Calculated properties

GaAlSb₂(112̄0) surface (P3m1), slab thickness = 8.7 Å / DFT (PBEsol) / calculated minimum direct energy gap 1.222 eV